Simulation summary

Within PBEsol, TaRuO4 in No. 109 is found to have a magnetic moment of 0.11 μB/atom.